Crystal; Space group; Theory; Density of states within about 0.2 eV of the Fermi level [states/eV per atom]; Mean Fermi velocity [10⁵ m/s]
NbMoHf; P3m1, No. 156; DFT-LDA; 1.047; 3.832